Task: estimate the HSE06 on r²SCAN geometries result for one extra Cu atom in organosilicate glass (SiCOH) with a 1:1 methyl:Si ratio (charge 0, mean over cells' lowest sites) (remark: not checked against measurements; the glass is a bond-switching model).
Answer: solution energy (against a free Cu atom) 0.23 eV

Q: What does PBEsol on r²SCAN geometries give for a Co<sub>V</sub> center in N1 V1 (P-6m2) (remark: not checked against measurements)?
A: The solution energy (against bulk Co and bulk V) is 3.48 eV.

Q: What does PBEsol on r²SCAN geometries give for an excess Bi atom dissolved in fluorosilicate glass (SiOF) at 7% F (charge 0, mean over cells' lowest sites) (remark: not checked against measurements; the glass is a bond-switching model)?
A: The solution energy (against bulk Bi) is 3.08 eV and the solution energy (against a free Bi atom) is 0.18 eV.

Q: What does r2SCAN give for Mg_i in amorphous Al<sub>2</sub>O<sub>3</sub> (charge +2, Fermi level at mid-gap, mean over cells' lowest sites) (remark: not checked against measurements; a learned potential made the glass)?
A: The solution energy (against bulk Mg) is -2.04 eV and the solution energy (against a free Mg atom) is -3.75 eV.

Task: estimate the r²SCAN+rVV10 result for one N2 molecule in non-crystalline silicon oxycarbide containing 9 atom % C but no H (simulation cell Si<sub>42</sub>C<sub>10</sub>O<sub>64</sub>) (at one cell's lowest site, centred 3.26 Å from the nearest atom of the undisturbed glass, closest contact N to O 3.16 Å) (remark: not checked against measurements; the glass is a bond-switching model; for the intact gas, which may also react with the glass).
Answer: solution energy (from the free gas, negative if bound) -0.31 eV and zero-point correction to the solution energy 0.02 eV

Q: What does r2SCAN give for a Ti<sub>Al</sub> center in Al1 Ru1 (Pm-3m) (rich limits set by the pure elements or spontaneous vacancies, ignoring other compounds) (remark: not checked against measurements)?
A: The solution energy (Ru-rich, Ti from bulk Ti) is -2.08 eV and the solution energy (Al-rich, Ti from bulk Ti) is -0.66 eV.

Q: What does rev-vdW-DF2 on r²SCAN+rVV10 geometries give for one CH4 molecule in amorphous SiO2 of ordinary density, built by bond switching (at one cell's lowest site, centred 3.34 Å from the nearest atom of the undisturbed glass, closest contact H to O 2.93 Å) (remark: not checked against measurements; the glass is a bond-switching model)?
A: The solution energy (from the free gas, negative if bound) is -0.30 eV.

Q: What does optB86b-vdW on r²SCAN geometries give for Li on Al's site in CuAl2 (I4/mcm) (rich limits set by the pure elements or spontaneous vacancies, ignoring other compounds) (remark: not checked against measurements)?
A: The solution energy (Cu-rich, Li from bulk Li) is -0.15 eV and the solution energy (Al-rich, Li from bulk Li) is 0.09 eV.